With r²SCAN, we obtain for orthorhombic ordered Hf0.75Ti0.25Ru (Pmmm, #47) an imaginary part of the interband dielectric function at 0.5 eV of 19, an imaginary part of the interband dielectric function at 0.75 eV of 28, an imaginary part of the interband dielectric function at 1 eV of 23, an imaginary part of the interband dielectric function at 1.25 eV of 21, an imaginary part of the interband dielectric function at 1.5 eV of 21 and an imaginary part of the interband dielectric function at 2 eV of 27.